Calculated properties

Pd(001)/Sr-terminated orthorhombic perovskite-type SrHfO3(101) interface | r²SCAN+rVV10 | spacing 2.34 Å
Ta(110)/fluorite-type BaF2(110) interface | r²SCAN+rVV10 | spacing 2.29 Å
In(101)/Al-terminated γ-LiAlO2-type LiAlO2(101) interface | r²SCAN+rVV10 | spacing 1.96 Å
W(110)/Al2O3(11−20) (corundum type) interface | r²SCAN+rVV10 | spacing 1.63 Å
Pd(111)/rock salt-type CaO(110) interface | r²SCAN+rVV10 | spacing 2.32 Å
Pt(111) on MgO(001) (rock salt structure) | r²SCAN+rVV10 | spacing 2.54 Å
Cu(111) on Zr-ended SrZrO3(101) (orthorhombic perovskite structure) | r²SCAN+rVV10 | spacing 2.04 Å
Ir(111)/wolframite-type MgWO4(010) interface | r²SCAN+rVV10 | spacing 2.23 Å
Ag(001)/berlinite-type AlPO4(10−12) interface | r²SCAN+rVV10 | spacing 2.22 Å
Ir(001)/rock salt-type LiF(110) interface | r²SCAN+rVV10 | spacing 2.33 Å
Os(0001)/matlockite-type LaOCl(001) interface | r²SCAN+rVV10 | spacing 2.49 Å
Au(111)/orthorhombic perovskite-type CaTiO3(100) interface | r²SCAN+rVV10 | spacing 2.32 Å
Cr(110)/Li-terminated γ-LiAlO2-type LiAlO2(101) interface | r²SCAN+rVV10 | spacing 1.61 Å
Pd(001)/litharge-type SnO(001) interface | r²SCAN+rVV10 | spacing 2.03 Å
CuAu(101)/wurtzite-type ZnO(11−20) interface | r²SCAN+rVV10 | spacing 2.13 Å
Au(001)/antifluorite-type Li2O(111) interface | r²SCAN+rVV10 | spacing 2.32 Å
La(001) on YF3(010) (β-YF3 structure) | r²SCAN+rVV10 | spacing 1.95 Å
Ag(001)/Si-terminated X1 oxyorthosilicate-type La2SiO5(010) interface | r²SCAN+rVV10 | spacing 2.12 Å
Sn(100)/orthorhombic perovskite-type LaInO3(001) interface | r²SCAN+rVV10 | spacing 2.01 Å
CuPd(110)/In2O3(11−20) (corundum type) interface | r²SCAN+rVV10 | spacing 1.33 Å
Au(111)/BaO-terminated cubic perovskite-type BaSnO3(001) interface | r²SCAN+rVV10 | spacing 2.91 Å
Cu(001)/Zr-terminated orthorhombic perovskite-type CaZrO3(010) interface | r²SCAN+rVV10 | spacing 1.88 Å
Ag(111)/Ga2O3(11−20) (corundum type) interface | r²SCAN+rVV10 | spacing 2.22 Å
Mo(110)/rock salt-type KCl(001) interface | r²SCAN+rVV10 | spacing 2.91 Å
Fe(110) on BeO(10−10) (wurtzite structure) | r²SCAN+rVV10 | spacing 2.16 Å
Pt3Sn(111) on SrHfO3(001) (orthorhombic perovskite structure) | r²SCAN+rVV10 | spacing 2.06 Å
Mo(110)/zircon-type YPO4(100) interface | r²SCAN+rVV10 | spacing 2.06 Å
Ta(110)/TiO2(110) (brookite type) interface | r²SCAN+rVV10 | spacing 1.21 Å
RuAl(110)/rock salt-type SrO(001) interface | r²SCAN+rVV10 | spacing 2.39 Å
Re(0001)/TiO2(110) (rutile type) interface | r²SCAN+rVV10 | spacing 1.51 Å
Ag(001) on BeAl2O4(100) (olivine structure) | r²SCAN+rVV10 | spacing 2.02 Å
Pd(111)/Al2O3(0001) (corundum type) interface | r²SCAN+rVV10 | spacing 2.17 Å